r2SCAN predicts that Sc5MnAl2C2 (I4/mmm) (remark: doubtful: the cell and its end members may not have kept one structure) has an excess enthalpy over a mechanical mixture of Pm-3m Mn3AlC and Pm-3m Sc3AlC of 29.52 meV/atom.

rev-vdW-DF2 gives a freestanding sheet of CdI2-type iron dibromide (3L) a work function of 5.42 eV.

In experiments on CdO (Fm-3m), the mean surface energy is 0.5 J/m² (rough surface enthalpy from heat of dissolution of powder, heat of solution calorimetry). LDA predicts that the (0 0 1) face of cadmium monoxide (Fm-3m) (11.7 Å thick) has a surface energy of 0.95 J m⁻².

HSE03 predicts that NaAs (P212121) has a theoretical band gap of 1.01 eV.

PBEsol predicts that a neutral gallium vacancy (VGa) (next to 3 P and 1 Sb) in Ga3PAsSb (P3m1) (calculated in a cell of 24 atoms) has a DOS near EF (about ±0.4 eV) of 0.146 states/eV per atom.

PBEsol gives gold at the palladium position (AuPd) in PtPdSi2 (P2_1/m) (-3% biaxial strain in the (010) plane (indexed on the ordered cell), 1 in 8) a ΔE_sub of 1.69 eV.

r2SCAN predicts that Li8BC7 (Fmm2) (close pair) has a theoretical widest band gap in the vicinity of the Fermi level of 1.105 eV and a theoretical energy of the lowest unoccupied state relative to the highest occupied state of 1.105 eV.

PBE gives chlorine at the tellurium position (ClTe) (site 3 of 4) in ordered W0.5Mo0.5Te2 (P2_1/m) (1 out of 16) (remark: doubtful: it includes the strain energy of another functional's geometry) a ΔE_sub of -0.44 eV.

PBE gives phosphorus at the silicon position (PSi) (site 1 of 5) in SnSi5C6 (P3m1) (1 out of 15) a ΔE_sub of 1.85 eV.

WC predicts that Ti2HfCN2 (P3m1) has a DOS near EF (about ±0.4 eV) of 0.350 states/eV per atom.

r2SCAN gives iridium ditelluride (C2/m) a DOS near EF (about ±0.4 eV) of 0.233 states/eV per atom.

PBEsol gives ordered Sn0.25Ge0.75 (P6_3mc) a DOS near EF (about ±0.4 eV) of 0.098 states/eV per atom.

r2SCAN gives the (11-20) face of AlZr (P-6m2) (7.7 Å thick) a work function of 3.10 eV.

PBE predicts that the (1 1 0) face of ZrGeSi (F222) (6.6 Å thick) has a DOS near EF (about ±0.4 eV) of 0.560 states/eV per atom.

PBEsol+D3(BJ) gives a neutral selenium vacancy (VSe) (2-fold site) in LiPSe2 (Cc) (32-atom supercell, +2.4% in-plane biaxial strain, (100)-oriented in the ordered crystal's frame) a theoretical widest band gap in the vicinity of the Fermi level of 0.953 eV and a theoretical energy of the lowest unoccupied state relative to the highest occupied state of 0.953 eV.

PBE gives Ga substituting for Zn in B2 MnZn (Pm-3m) (1 in 16) a lattice constant a of 3.025 angstrom, an average bond length at the dopant site (8 nearest neighbors) of 2.617 angstrom and a per-atom volume change ΔV/V0 of 0.221 %.

r2SCAN gives the (1 0 0) face of In3Cu5O4 (P2) (9.0 Å thick) (remark: doubtful: it includes the strain energy of another functional's geometry) a surface energy of 0.38 J m⁻².

revTPSS gives copper at the nickel position (CuNi) in Fe3Co2Ni (P4/mmm) (1 out of 4) (remark: doubtful: it includes the strain energy of another functional's geometry) a ΔE_sub of 0.40 eV.

PBEsol predicts that the (0 1 0) face of IrPtGeSi (P2_1/m) (7.2 Å thick) has an avg. NN distance rNN of 2.374 angstrom, a slab thickness between the outermost nuclei of 5.647 angstrom and a shortest nearest-neighbor distance of 2.322 angstrom.

PBE predicts that Hf2TaWC3 (R3m) has a DOS near EF (about ±0.4 eV) of 0.465 states/eV per atom.

Experiment gives Al (fcc, Fm-3m) a mean surface energy of 1.169 J/m² (polycrystal, ultrasonic measurement). revPBE+D3(BJ) gives the (10-10) face of hcp aluminium (P6_3/mmc) (9.8 Å thick) a surface energy of 1.48 J m⁻².

PBE gives the (11-20) surface of InGaNAs (P3m1) (7.6 Å film) a surface energy of 0.42 J m⁻².

PBEsol predicts that Y2PBr2Cl (P4/mmm) has an excess enthalpy over a mechanical mixture of P4/mmm Y2PCl3 and P4/mmm Y2PBr3 of -17.20 meV/atom.

PBEsol predicts that MgCdCu2O4 (Pm) has a density of 5.534 g/cm³, an avg. NN distance rNN of 1.974 angstrom, a lattice constant a of 4.938 angstrom, a cell parameter along the b axis of 3.355 angstrom, a c of 5.937 angstrom and a conventional-cell β of 90.47 deg.